First-principles data

Crystal & Symmetry & Case & Functional & Heat of formation [eV atom⁻¹] \\
\hline
SrSe$_2$Te & P$\bar{4}$2$_1$m, No. 113 & - & MACE-MPA-0 (machine-learned potential) & -0.95 \\
ordered Ba$_{0.5}$Ca$_{0.5}$Si$_2$ & P6/mmm, No. 191 & superlattice period 1 + 1 & RPA@r2SCAN & -0.28 \\